[LDA] hexagonal In₂Se in P6₃/mmc: density of states within about 0.2 eV of the Fermi level = 0.283 states/eV per atom